Computed values

TbNi2In [Pmma], (001) surface, treated as non-magnetic; r2SCAN; work function Φ 4.03 eV
LiLaPd2 [Pmmn], (012) surface; r2SCAN; work function Φ 3.02 eV